Within DFT (PBEsol), the (110) surface of Zr2Ti2VN5 (space group I4mm) (4.4 Å film) is found to have an electronic DOS in a window of about ±0.2 eV centered on the Fermi energy of 0.624 states/eV per atom.
L12 Fe3Ni was studied in DFT-LDA, where its electronic DOS in a window of about ±0.2 eV centered on the Fermi energy equals 1.323 states/eV per atom, its DOS spin polarization near E_F equals -20.80 % and its largest local spin magnetic moment μ_spin equals 2.351 μ_B.
Ti3Ge (space group Cmcm) was studied in DFT (PBEsol), where its electronic DOS in a window of about ±0.2 eV centered on the Fermi energy equals 0.932 states/eV per atom, its Voigt–Reuss–Hill shear modulus equals 60.93 GPa, its E_Hill equals 158.7 GPa, its Poisson's ratio (Voigt–Reuss–Hill average) equals 0.302, its v_L (polycrystal) equals 6.099 km/s and its S-wave velocity of the polycrystalline material equals 3.247 km/s.
The (110) surface of Sr2AgZn (space group P4/mmm) (5.4 Å film) was studied in DFT (PBEsol), where its electronic DOS in a window of about ±0.2 eV centered on the Fermi energy equals 0.891 states/eV per atom.